DFT results

Within r2SCAN+rVV10, Pd33Se4 (space group Amm2, no. 38) is found to have a formation energy of -0.1 eV per atom.
SrB2S4 (space group P4/nbm, no. 125) was studied in r2SCAN meta-GGA, where its formation energy equals -1.1 eV per atom.
Within r2SCAN+rVV10, tungsten tetrafluoride (WF4) (space group Immm, no. 71) is found to have a formation energy of -2.6 eV per atom.
Within r2SCAN meta-GGA, Rh8Cu3 (space group R-3m) is found to have a formation energy of 0.0 eV per atom.
K2BaO2 (space group P-3m1, no. 164) was studied in DFT-LDA, where its formation energy equals -1.9 eV per atom.
Mg2AuInS4 (space group Pmn21) was studied in r2SCAN meta-GGA, where its formation energy equals -1.0 eV per atom.
Cs2PtGe2 (space group P-1, no. 2) was studied in r2SCAN+rVV10, where its formation energy equals -0.3 eV per atom.
Within r2SCAN meta-GGA, Nd3InSe6 (space group P21212, no. 18) is found to have a formation energy of -1.8 eV per atom.
Within r2SCAN meta-GGA, LaYPbBi (space group Cmcm, no. 63) is found to have a formation energy of -0.9 eV per atom.
Within r2SCAN meta-GGA, V4Se3S (space group P-6m2, no. 187) is found to have a formation energy of -1.1 eV per atom.
KLiSi10O21 (space group P2/c, no. 13) was studied in r2SCAN+rVV10, where its formation energy equals -3.0 eV per atom.
Within r2SCAN+D4, FrLi3Al8Sb4Te8 (space group P1, no. 1) is found to have a formation energy of -0.6 eV per atom.
Y7Sb3Se6 (space group P-31m) was studied in r2SCAN+rVV10, where its formation energy equals -1.9 eV per atom.
Li2Mg5In2O9 (space group Cm, no. 8) was studied in r2SCAN+rVV10, where its formation energy equals -2.5 eV per atom.
Within r2SCAN+rVV10, TiSnWO7 (space group P21/c, no. 14) is found to have a formation energy of -2.5 eV per atom.
Na2MgSnSi4O12 (space group P2/c) was studied in r2SCAN meta-GGA, where its formation energy equals -2.8 eV per atom.
Ti3Se2S2 (space group C2/m, no. 12) was studied in r2SCAN meta-GGA, where its formation energy equals -1.5 eV per atom.
La5AsSe4 (space group I4/mmm, no. 139) was studied in r2SCAN+rVV10, where its formation energy equals -2.2 eV per atom.
La3NTe3 (space group I4132, no. 214) was studied in r2SCAN meta-GGA, where its formation energy equals -1.5 eV per atom.
Within r2SCAN+rVV10, PrC12Br2 (space group Immm, no. 71) is found to have a formation energy of -0.3 eV per atom.
Mg3Rh4Tl2H (space group I4/mmm, no. 139) was studied in DFT (PBEsol), where its formation energy equals -0.2 eV per atom.
Within HSEsol, Cd2ScTaO6 (space group P-31c, no. 163) is found to have a formation energy of -2.4 eV per atom.
Within r2SCAN meta-GGA, Sr2ScGaSe5 (space group Cmc21, no. 36) is found to have a formation energy of -1.8 eV per atom.
Within r2SCAN meta-GGA, W17InAs2 (space group P4/mmm) is found to have a formation energy of 0.0 eV per atom.